Computed values

Compound & Space group & System & Theory & Remark & Result & experimental value \\
\hline
SnV$_{2}$S$_{6}$ & #12 & FM ordering & HSE06+D3(BJ) & - & magnetization M 0.2 Bohr magnetons per atom & - \\
rutile ruthenium(IV) oxide & - & (001) in-plane biaxial strain of -3% & r2SCAN+rVV10 & - & electronic DOS in a window of about ±0.2 eV centered on the Fermi energy 0.464 states/eV per atom & - \\
Ta$_{2}$AlC MAX phase & - & - & r2SCAN meta-GGA & - & V/N 14 Å³/atom & - \\
Ti2SiGeO8 & I-4m2 & - & MACE-MPA-0+D3(BJ) (machine-learned potential) & - & heat of formation -2.7 eV/atom & - \\
Pd4Cu3Ga & Cmmm & Cmmm order with 42% unlike pairs & rMS-RPBEl & - & electronic DOS in a window of about ±0.4 eV centered on the Fermi energy 0.264 states/eV per atom & - \\
CsKSe & #129 & - & DFT (PBEsol) & - & heat of formation -1.1 eV/atom & - \\
TaCo3Si5 & I-4m2 & - & r2SCAN meta-GGA & - & stiffness matrix element C33 296.7 GPa; stiffness matrix element C44 96.15 GPa; Hill-averaged Poisson ratio 0.296; speed of sound (longitudinal, polycrystalline) 6.835 km s⁻¹; shear sound speed (polycrystalline) 3.676 km s⁻¹; Debye temperature from elastic constants 514.8 K & - \\
RhAlCu$_{2}$ & #25 & - & r2SCAN meta-GGA & - & heat of formation -0.3 eV/atom & - \\
Cu2FeAl & Fm-3m & - & EAM (force field) & not the ground state & polycrystalline shear modulus in the Voigt-Reuss-Hill approximation 46.93 GPa; Hill-averaged Young's modulus 125.6 GPa; stiffness matrix element C11 160.9 GPa; stiffness matrix element C12 114.2 GPa; stiffness matrix element C44 74.65 GPa; Hill-averaged Poisson ratio 0.339 & - \\
InGa$_{2}$BSb$_{4}$ & #160 & - & DFT (PBEsol) & - & frequency of the lowest Γ-point optical mode (negative values denote imaginary frequencies) 29.62 1/cm & - \\
Hf$_{9}$Ni$_{11}$ & #87 & - & HSE12s & - & calculated band gap 0.0 eV & - \\
RbCaLuF$_{6}$ & #174 & - & WC & - & direction-averaged hole mass m$_{h}$ (harmonic mean) 7.620 m0 & - \\
ordered In$_{0.125}$Al$_{0.875}$As$_{0.875}$P$_{0.125}$ & #8 & - & GW (G0W0@r2SCAN) & - & calculated smallest direct gap 2.107 eV & - \\
gamma-silicon nitride & - & -0.8% uniaxial strain parallel to [110] & HSE06+BSE & - & refractive index at 589 nm including excitonic effects 2.260 & unstrained Si3N4 (phase not stated): refractive index 2 (at 500 nm) \\
FeSn$_{8}$ & #189 & - & PET-OMat-S (machine-learned potential) & without LO-TO splitting & ω$_{max}$(Γ) 184 1/cm & - \\
CsGeSbI$_{6}$ & #149 & - & r2SCAN meta-GGA & - & calculated band gap 2.6 eV & - \\
CaSn$_{2}$Te$_{3}$ & #164 & biaxially strained by +2% in the (0001) plane, cell otherwise fixed & HSE06 hybrid DFT & - & calculated band gap 1.0 eV & - \\
Hf$_{3}$Zr$_{2}$TiAg$_{6}$ & #35 & - & r2SCAN meta-GGA & - & calculated band gap 0.0 eV & - \\
Ta2Ni5Pd5 & Pmmm & - & r2SCAN meta-GGA & - & density 12.19 g/cc; mean distance to the closest neighbouring atom 2.621 Å; length of lattice vector a 3.717 Å; b 3.849 Å; c lattice constant 11.31 Å; mean bond length between the Ta site and its 12 nearest neighbours 2.658 Å & - \\
AgNaIn2Se4 & I-42m & - & PET-OMat-S (machine-learned potential) & - & frequency of the lowest Γ-point optical mode (negative values denote imaginary frequencies) 37.20 1/cm & - \\
Ti$_{2}$ZrPd$_{4}$Ge$_{2}$Si$_{2}$ & #71 & - & DFT (PBEsol) & - & density 7.993 g/cc; mean distance to the closest neighbouring atom 2.519 Å; length of lattice vector a 3.839 Å; b 6.819 Å; c lattice constant 12.92 Å; mean bond length between the Ti site and its 13 nearest neighbours 2.871 Å & - \\
ReW$_{2}$MoSe$_{8}$ & #44 & - & r2SCAN+D3(BJ) & - & electronic DOS in a window of about ±0.4 eV centered on the Fermi energy 0.220 states/eV per atom & - \\
Ni$_{3}$Li$_{3}$Ga$_{2}$ & #47 & - & r2SCAN meta-GGA & - & frequency of the lowest Γ-point optical mode (negative values denote imaginary frequencies) 127.8 1/cm & - \\
ordered HfPtS$_{3}$Te$_{0.5}$Se$_{0.5}$ & #1 & - & HSE06+D3(BJ) & doubtful: it includes the strain energy of another functional's geometry & heat of formation -1.1 eV/atom & - \\
LaFeO3 & R-3c & spins up-up-down-down & WC & - & magnetization M 0.0 Bohr magnetons per atom & LaFeO3 (orthorhombic perovskite, Pnma): saturation moment per atom 0.0088 μB (single crystal, in a saturating field, weak ferromagnetic moment of canted antiferromagnet, bulk) \\
ZnSnSSe & #186 & - & HSE06 hybrid DFT & - & calculated smallest direct gap 1.436 eV & - \\
KP$_{6}$ & #221 & - & PET-OMAD-S (machine-learned potential) & - & frequency of the lowest Γ-point optical mode (negative values denote imaginary frequencies) -88.86 1/cm & - \\
Fe$_{6}$CoAl & #123 & - & DFT (PBEsol) & - & calculated band gap 0.0 eV & - \\
Cs$_{2}$BaCd$_{2}$Te$_{4}$ & #12 & - & DFT (PBEsol) & - & calculated smallest direct gap 1.478 eV & - \\
Fe$_{4}$Pt$_{3}$Pd$_{2}$ & #12 & - & DFT (PBEsol) & - & V/N 14 Å³/atom & - \\
KZn4As3 & P4/mmm & - & PET-OMat-S (machine-learned potential) & - & stiffness matrix element C44 5.84 GPa; Hill-averaged Poisson ratio 0.304; speed of sound (longitudinal, polycrystalline) 3.052 km s⁻¹; shear sound speed (polycrystalline) 1.620 km s⁻¹; Debye temperature from elastic constants 190.3 K & - \\
Pb$_{4}$SnSe$_{2}$Te$_{3}$ & #166 & - & DFT (PBEsol) & - & V/N 31 Å³/atom & - \\